Calculated properties

half-Heusler zirconium nickel stannide (F-43m, No. 216) (pair: Sn Zr) was studied in PET-OMATPES scaled to r²SCAN, in a cluster expansion on structures that the potential relaxed and DFT didn't, where its antisite defect fraction xAS(1000 K) from a DFT-scaled MLFF cluster expansion equals 0.0 % and its ordering energy from an MLIP-based cluster expansion, scaled to DFT equals 480 meV per atom.